Calculated properties

Crystal	Space group	Theory	Remark	Result
Zr$_{2}$ZnN	Cmcm	WC	-	electronic DOS in a window of about ±0.2 eV centered on the Fermi energy 0.502 states/eV per atom
LuCuSe$_{2}$	Pnma	GGA-PBEsol	-	lowest zone-centre optic mode frequency (negative when imaginary) 33.03 1/cm; orientation-averaged phonon thermal conductivity at room temperature 1.412 W m⁻¹ K⁻¹; average κ$_{L}$ at room temperature (isotopically pure) 1.414 W m⁻¹ K⁻¹
Ca$_{3}$STe$_{2}$	I4/mmm	SCAN+rVV10	-	E$_{f}$ -2.00 eV atom⁻¹
Cs2GeCl5Br	I4mm	r²SCAN+D3(BJ)	doubtful: it includes the strain energy of another functional's geometry	E$_{f}$ -1.68 eV atom⁻¹
LaPtSb	P3m1	HSE	-	cell volume per atom 25.4 Å³/atom
Ca$_{2}$RuH$_{6}$	Fm$\bar{3}$m	LDA	-	average electronic part of the relative permittivity 5.001; direction-averaged n(0) 2.236; Δn (n$_{e}$ − n$_{o}$) 0.000
Cu2AlInW4O16	C2	HSE	-	ρ 7.718 g/cc; mean NN distance 1.862 Å; unit cell dimension a 9.496 Å; lattice parameter b 11.63 Å; c lattice constant 4.911 Å; β (conventional cell) 90.83 deg
CaInO$_{6}$I	P312	GGA-PBEsol	-	E$_{f}$ -1.46 eV atom⁻¹
Hf$_{2}$Ta$_{2}$C$_{3}$N	Pmmm	MS-PBEl	-	E$_{f}$ -0.93 eV atom⁻¹
Ti$_{2}$TaGe	Fm$\bar{3}$m	r²SCAN	-	e-ph coupling constant 0.452; electronic mean free path at room temperature 3.641 nm
LaZr$_{3}$N$_{4}$	Pm$\bar{3}$m	r²SCAN	-	electronic DOS in a window of about ±0.2 eV centered on the Fermi energy 0.328 states/eV per atom
ScGaAl2N4	P3m1	PBEsol on HSE06 bands+SOC	-	μ$_{h}$ in the basal plane at room temperature 31.72 cm²/Vs; μ$_{h}$ along c at room temperature 0.086 cm²/Vs; hole mobility along the stress direction at room temperature 0.086 cm²/Vs; average μ$_{h}$ normal to the stress axis at room temperature 31.72 cm²/Vs